{"formula": "monoclinic ZrO2", "sg": "P21/c", "case": "N on O's site next to a vacancy of O, charge 0, spin 1/2, on the O site with 4 Zr at a mean 2.21 Å and the O site with 3 Zr at a mean 2.09 Å, about C1 symmetry, nucleus: Zr with 6 O at 2.04 to 2.27 Å, with the most spin", "xc": "PBEsol on HSE06 geometries", "remark": "hardly checked against measurements for such a metal; the orbital term is left out, and may be large; the isotropic part lacks core polarization", "axial ⁹¹Zr hyperfine coupling b (A∥ = a + 2b) [MHz]": -14.0}